DFT results

hybrid DFT (HSE06) run on YLaNa2S4 (space group No. 119) finished: formation enthalpy = -2.01 eV/atom
r²SCAN+rVV10 run on RuLi2Br6 (space group No. 148) finished: formation enthalpy = -1.18 eV/atom
MS0 run on NiPt6Ru (space group No. 123) (remark: doubtful: it includes the strain energy of another functional's geometry) finished: formation enthalpy = -0.07 eV/atom
SevenNet-0 (machine-learned potential) run on Fe5Ni4Si3 (space group Imm2) finished: formation enthalpy = -0.33 eV/atom